Simulation summary

molybdenum cobalt iridium silicide (Mo2CoIr2Si4) (Imm2) was studied in DFT (r2SCAN), where its average volume per atom equals 15.3 Å³/atom.